Computed values

We ran GW (G₀W₀@PBE) on C16H8F6O6S2 [P-1] (at 1.5 GPa) and found that its theoretical smallest valence-to-conduction band gap at the same k-point is 3.667 eV.

When SrInB2O6 [R-3] is calculated with r2SCAN meta-GGA, the density of electronic states g(E) within roughly 0.2 eV on either side of the Fermi level is 0.573 states/eV per atom.